DFT results

formula  space group  case  method  remark  result
diamond cubic silicon  Fd$\bar{3}$m, cubic  complex of selenium at a substitutional site and an oxygen interstitial defect, charge +1, spin 1/2, about Cs symmetry, nucleus: Si with 4 Si at 2.35 to 2.36 Å, 3.7 Å from the atom with the most spin, mean of 2 alike  r2SCAN on HSE06 geometries  probably depends on the cell's size  N↑ − N↓ in the atom's Voronoi cell 0.013 electrons
monoclinic ZrO2  P21/c  Co on Zr's site, charge -1, spin 2, about C1 symmetry, nucleus: Zr with 7 O at 2.05 to 2.29 Å, 3.82 Å from the atom with the most spin  DD-PBE0 on HSE06 geometries  -  N↑ − N↓ in the atom's Voronoi cell 0.011 electrons
4H-silicon carbide  -  complex of chlorine at the carbon position and phosphorus at the silicon position, 4H polytype, charge +1, spin 1/2, on the hexagonal site of C and the hexagonal site of Si, about Cs symmetry, nucleus: P with 3 C at 1.81 Å and 3 Si at 2.47 Å, part of the defect, 4.25 Å from the atom with the most spin  DD-PBE0 on HSE06 geometries  -  N↑ − N↓ in the atom's Voronoi cell 0.000 electrons
cubic gallium arsenide  -  tin at the arsenic position, charge 0, spin 1/2, about C1 symmetry, nucleus: As with 4 Ga at 2.45 to 2.48 Å, 3.98 Å from the atom with the most spin  r2SCAN on HSE06 geometries  probably depends on the cell's size; sensitive to the k-mesh  N↑ − N↓ in the atom's Voronoi cell 0.049 electrons
zircon-type hafnium silicate  -  zinc at the hafnium position, charge -1, spin 1/2, about Cs symmetry, nucleus: Si with 4 O at 1.57 to 1.67 Å, 1.67 Å from the atom with the most spin  PBEsol on HSE06 geometries  this charge is never the stable one  N↑ − N↓ in the atom's Voronoi cell -0.010 electrons
monoclinic HfO2  P21/c  Si on Hf's site next to Ti on Hf's site, charge +1, spin 1/2, about C1 symmetry, nucleus: Ti with 6 O at 1.81 to 2.28 Å, part of the defect, 3.16 Å from the atom with the most spin  DFT-HSE06  a lower, rearranged state exists  N↑ − N↓ in the atom's Voronoi cell 0.000 electrons; d-projected spin magnetization within the atom's PAW sphere -0.001 electrons
sapphire (aluminum oxide)  -  complex of carbon at the aluminum position and gallium at the aluminum position, charge +3, spin 1, about C1 symmetry, nucleus: Al with 6 O at 1.83 to 2.00 Å, 3.26 Å from the atom with the most spin  PBEsol on HSE06 geometries  -  N↑ − N↓ in the atom's Voronoi cell -0.004 electrons
hexagonal lanthana  P$\bar{3}$m1, trigonal  complex of germanium at the lanthanum position and an oxygen vacancy, charge 0, spin 1/2, on the O site with 4 La at a mean 2.39 Å, about Cs symmetry, nucleus: La with 7 O at 2.34 to 2.94 Å, 3.89 Å from the atom with the most spin, mean of 2 alike  PBEsol on HSE06 geometries  this charge is never the stable one  N↑ − N↓ in the atom's Voronoi cell 0.018 electrons
ordered Hf$_{0.5}$Zr$_{0.5}$O$_{2}$  Pc, monoclinic  complex of gallium at the hafnium position and silicon at the hafnium position, polar orthorhombic phase, Hf and Zr in alternate (001) planes, charge 0, spin 1/2, about C1 symmetry, nucleus: Si with 6 O at 1.74 to 1.91 Å, part of the defect, 1.74 Å from the atom with the most spin  PBEsol on HSE06 geometries  a lower, rearranged state exists  N↑ − N↓ in the atom's Voronoi cell -0.009 electrons
zinc-blende GaP  F-43m  Zn on Ga's site next to interstitial H, charge -1, spin 1/2, about Cs symmetry, nucleus: Ga with 4 P at 2.34 to 2.37 Å and 1 H at 2.54 Å, 3.85 Å from the atom with the most spin, mean of 2 alike  DD-PBE0 on HSE06 geometries  this charge is never the stable one  N↑ − N↓ in the atom's Voronoi cell 0.019 electrons
zinc-blende Si$_{0.5}$Ge$_{0.5}$  -  complex of a fluorine interstitial defect and an oxygen interstitial defect, an ordered alloy, charge 0, spin 1/2, about Cs symmetry, nucleus: Si with 4 Ge at 2.39 to 2.40 Å, 5.95 Å from the atom with the most spin  r2SCAN on HSE06 geometries  this charge is never the stable one; sensitive to the k-mesh  N↑ − N↓ in the atom's Voronoi cell 0.021 electrons
wurtzite aluminum nitride  P6$_{3}$mc, hexagonal  complex of zirconium at the aluminum position and an aluminum vacancy, charge 0, spin 1, about Cs symmetry, nucleus: Al with 4 N at 1.87 to 1.89 Å, 1.87 Å from the atom with the most spin, mean of 2 alike, the lower in isotropic coupling's size of 2 such  r2SCAN on HSE06 geometries  -  N↑ − N↓ in the atom's Voronoi cell -0.002 electrons